crystal	symmetry	case	functional	result
ZnLaSrSbO₆	P1̄	-	DFT-r2SCAN	net spin moment 0.00 μB per atom
Ba2SiS4	Pnma	-	r²SCAN+rVV10	net spin moment 0.00 μB per atom
Mn2FeN3	C2/c	-	DFT-r2SCAN	computed Eg (direct) 0.28 eV
HfGe	Cmcm	(010)-oriented surface, slab: large	the study of adsorption in HSE06+D4 (starting from r²SCAN's structures)	adsorption energy ΔE_H calculated with HSE06+D4 0.27 eV